Within r2SCAN, CoAl2TeO8 [Cmmm] is found to have a volume of 9.4 Å³ per atom.
TiAl5 [Cmmm] was studied in LDA, where its density of states within about 0.2 eV of the Fermi level equals 0.657 states/eV per atom.
Within PBEsol, the (1 0 0) surface plane of orthorhombic ErPt [Pnma] (3.5 Å thick film) is found to have a net moment of 1.25 μB per atom.
tetragonal SrAuZn2Ga [I4mm] was studied in optB88-vdW, where its density of states within about 0.4 eV of the Fermi level equals 0.462 states/eV per atom.
A neutral C-on-Ge antisite (site 2 of 3) in Ge3Si6C [Imm2] (50-atom cell, from the pure elements) was studied in LDA (remark: doubtful: it includes the strain energy of another functional's geometry), where its defect formation energy equals 1.15 eV.
Within r2SCAN+rVV10+SOC, the (11-20) surface of Pb2STe [R3m] (10.6 Å film) (remark: doubtful: it includes the strain energy of another functional's geometry) is found to have a surface energy of 0.40 J/m².
Within r2SCAN, trigonal MnPbTeO6 [P312] (remark: not the ground state) is found to have a volume of 13.6 Å³ per atom.
NaZrS2 [R-3m] was studied in r2SCAN+SOC, where its density of states within about 0.2 eV of the Fermi level equals 0.407 states/eV per atom and its mean Fermi velocity equals 5.032 10⁵ m/s.
Within rVV10, trigonal SnBiSe [P3m1] is found to have an elastic constant C44 of 20.02 GPa and a Poisson's ratio (Hill average) of 0.276.
monoclinic RhSbO4 [P21/c] was studied in HSE06, where its energy of formation equals -1.23 eV per atom.
Within r2SCAN, S_Br in tetragonal Rb2PtBr2I4 [I4/mmm] (1 of 8 replaced) is found to have a substitution energy of 2.00 eV.
A neutral Nb-on-Hf antisite (site 4 of 4) in Hf4NbCN4 [Cm] (30-atom cell, from the pure elements) was studied in MS-PBEl (remark: doubtful: it includes the strain energy of another functional's geometry), where its defect formation energy equals 1.19 eV.
Within r2SCAN+SOC, C_Ga× in rhombohedral Ti2GaC [R-3m] (64-atom supercell, elemental reference states) is found to have a defect formation energy of 3.48 eV.
Within HSE06, Zr substituting for Hf (site 3 of 3) in Hf5In [P4/mmm] (1 in 20) is found to have a density of states within about 0.4 eV of the Fermi level of 0.761 states/eV per atom.
monoclinic K2MgGeS4 [C2] was studied in WC (remark: doubtful: it includes the strain energy of another functional's geometry), where its energy of formation equals -1.10 eV per atom.
The (10-11) surface of Ir2Ni3 [R-3m] (4.5 Å film) was studied in PBEsol, where its surface energy equals 2.88 J/m².